{"formula": "one CH4 molecule on free-standing monolayer h-BN with a ten-atom hole (two fused rings) whose 8 rim atoms each carry one H", "case": "the relaxed defect's two sides differ, and one is called the upper, in its physisorption well on the upper side", "xc": "HSE06-D3(BJ) on r2SCAN+rVV10 geometries", "theoretical Γ-point energy gap Eg in a supercell with 94 sheet atoms [eV]": 5.63}
{"formula": "one Cl2 molecule on free-standing pristine hexagonal bilayer SiO2", "case": "at the transition state for passing through", "xc": "r2SCAN+rVV10", "theoretical Γ-point energy gap Eg in a supercell with 84 sheet atoms [eV]": 2.77}